Calculated properties

[r²SCAN] Al₂AuFe [P4/mmm, no. 123]: field gradient Vzz (Au) = -10.9 ×10²¹ V/m², field gradient's asymmetry (Au) = 0.00, quadrupole coupling size (Au) = 144 MHz, highest NQR line (Au) = 72.2 MHz
[r2SCAN+rVV10] Au₂Bi₅Ca₄ [P2/m, no. 10]: field gradient Vzz (Au) = 30.5 ×10²¹ V/m², field gradient's asymmetry (Au) = 0.59, quadrupole coupling size (Au) = 403 MHz, highest NQR line (Au) = 213 MHz
[r2SCAN+rVV10] C14H13AuClN3 [P-1]: field gradient Vzz (Au) = -65.0 ×10²¹ V/m², field gradient's asymmetry (Au) = 0.08, quadrupole coupling size (Au) = 860 MHz, highest NQR line (Au) = 430 MHz
[r²SCAN] HgNa₂O₈S₂ [C2/c, no. 15]: field gradient Vzz (Hg) = 23.0 ×10²¹ V/m², field gradient's asymmetry (Hg) = 0.45
[r²SCAN] Rh2Ir2Pt [P-3m1]: field gradient Vzz (Ir) = 1.28 ×10²¹ V/m², field gradient's asymmetry (Ir) = 0.00, quadrupole coupling size (Ir) = 25.2 MHz, highest NQR line (Ir) = 12.6 MHz, field gradient Vzz (Pt) = 4.31 ×10²¹ V/m², field gradient's asymmetry (Pt) = 0.00
[r²SCAN] CoIrNb [P6₃/mmc, no. 194]: field gradient Vzz (Ir) = -13.4 ×10²¹ V/m², field gradient's asymmetry (Ir) = 0.00, quadrupole coupling size (Ir) = 264 MHz, highest NQR line (Ir) = 132 MHz
[r2SCAN+rVV10] CsHgPaCl6 [P-31c]: field gradient Vzz (Hg) = 2.52 ×10²¹ V/m², field gradient's asymmetry (Hg) = 0.00
[r²SCAN] Ag₃Pd₃Pt [R3̄, no. 148]: field gradient Vzz (Pt) = -1.37 ×10²¹ V/m², field gradient's asymmetry (Pt) = 0.00
[r²SCAN] Cr₂Ir₂Ni [C2/m, no. 12]: field gradient Vzz (Ir) = -3.92 ×10²¹ V/m², field gradient's asymmetry (Ir) = 0.82, quadrupole coupling size (Ir) = 77.3 MHz, highest NQR line (Ir) = 42.8 MHz
[r2SCAN+rVV10] AuBa₂Pd₃Sb₄ [P4̄m2, no. 115]: field gradient Vzz (Au) = -2.49 ×10²¹ V/m², field gradient's asymmetry (Au) = 0.00
[r2SCAN+rVV10] Cs4Hg2ZnBi2 [C2/m]: field gradient Vzz (Hg) = -38.3 ×10²¹ V/m², field gradient's asymmetry (Hg) = 0.09
[r²SCAN] B₂EuIr₂ [Fddd, no. 70]: field gradient Vzz (Ir) = 29.9 ×10²¹ V/m², field gradient's asymmetry (Ir) = 0.16
[r²SCAN] La8CoRhAu2 [P2/m]: field gradient Vzz (Au) = -23.3 ×10²¹ V/m², field gradient's asymmetry (Au) = 0.09, quadrupole coupling size (Au) = 308 MHz, highest NQR line (Au) = 154 MHz
[r²SCAN] AuFe₂O [Ima2, no. 46]: field gradient Vzz (Au) = 8.31 ×10²¹ V/m², field gradient's asymmetry (Au) = 0.80, quadrupole coupling size (Au) = 110 MHz, highest NQR line (Au) = 60.5 MHz
[r²SCAN] Mg₈PtSn₂ [Immm, no. 71]: field gradient Vzz (Pt) = -8.93 ×10²¹ V/m², field gradient's asymmetry (Pt) = 0.69
[r²SCAN] Y2AuGe2 [C2/m]: field gradient Vzz (Au) = 12.2 ×10²¹ V/m², field gradient's asymmetry (Au) = 0.20, quadrupole coupling size (Au) = 161 MHz, highest NQR line (Au) = 81.2 MHz
[r²SCAN] AuMg₅ [P6̄2m, no. 189]: field gradient Vzz (Au) = -4.33 ×10²¹ V/m², field gradient's asymmetry (Au) = 0.00, quadrupole coupling size (Au) = 57.2 MHz, highest NQR line (Au) = 28.6 MHz
[r²SCAN] AlIr₂LaY [Imm2, no. 44]: field gradient Vzz (Ir) = -35.5 ×10²¹ V/m², field gradient's asymmetry (Ir) = 0.89, quadrupole coupling size (Ir) = 700 MHz, highest NQR line (Ir) = 394 MHz
[r²SCAN] Cr₂IrRh [Cmmm, no. 65]: field gradient Vzz (Ir) = -7.74 ×10²¹ V/m², field gradient's asymmetry (Ir) = 0.72, quadrupole coupling size (Ir) = 153 MHz, highest NQR line (Ir) = 82.7 MHz
[r²SCAN] AuPt₂Si₄ [R3̄m, no. 166]: field gradient Vzz (Pt) = 11.0 ×10²¹ V/m², field gradient's asymmetry (Pt) = 0.00, field gradient Vzz (Au) = -23.1 ×10²¹ V/m², field gradient's asymmetry (Au) = 0.00, quadrupole coupling size (Au) = 305 MHz, highest NQR line (Au) = 152 MHz
[r²SCAN] Au₃Ga₄La₂Rh [P4̄m2, no. 115]: field gradient Vzz (Rh) = 0.21 ×10²¹ V/m²
[r²SCAN] Ga₃PdPt₂Sc₃ [P6̄2m, no. 189]: field gradient Vzz (Pt) = 44.8 ×10²¹ V/m², field gradient's asymmetry (Pt) = 0.00
[r²SCAN] AuRh₂Sn₄ [R3̄m, no. 166]: field gradient Vzz (Au) = -29.6 ×10²¹ V/m², field gradient's asymmetry (Au) = 0.00, quadrupole coupling size (Au) = 391 MHz, highest NQR line (Au) = 196 MHz
[r²SCAN] ZrNiRhPt [Pmmm]: field gradient Vzz (Pt) = 12.2 ×10²¹ V/m², field gradient's asymmetry (Pt) = 0.85
[r²SCAN] AuCa₂Pd₄Sb₃ [P4̄m2, no. 115]: field gradient Vzz (Au) = 8.18 ×10²¹ V/m², field gradient's asymmetry (Au) = 0.00
[r²SCAN] BaRhIrSi2 [I-4m2]: field gradient Vzz (Ir) = 11.4 ×10²¹ V/m², field gradient's asymmetry (Ir) = 0.00, quadrupole coupling size (Ir) = 224 MHz, highest NQR line (Ir) = 112 MHz
[r2SCAN+rVV10] C15H19AuClN3O [P-1]: field gradient Vzz (Au) = -65.7 ×10²¹ V/m², field gradient's asymmetry (Au) = 0.01, quadrupole coupling size (Au) = 869 MHz, highest NQR line (Au) = 435 MHz
[r2SCAN+rVV10] Bi₂PtSr₂ [C2/m, no. 12]: field gradient Vzz (Pt) = 12.0 ×10²¹ V/m², field gradient's asymmetry (Pt) = 0.33
[r²SCAN] Rb3Li2HgF8 [P-3m1]: field gradient Vzz (Hg) = -4.81 ×10²¹ V/m², field gradient's asymmetry (Hg) = 0.00
[r²SCAN] AuHfNSc₂ [P4/mmm, no. 123]: field gradient Vzz (Hf) = -31.9 ×10²¹ V/m²
[r²SCAN] La2Pt6CuB [R-3m]: field gradient Vzz (Pt) = -29.1 ×10²¹ V/m², field gradient's asymmetry (Pt) = 0.38
[r²SCAN] GaPt₄Si [P4/mmm, no. 123]: field gradient Vzz (Pt) = -1.79 ×10²¹ V/m², field gradient's asymmetry (Pt) = 0.28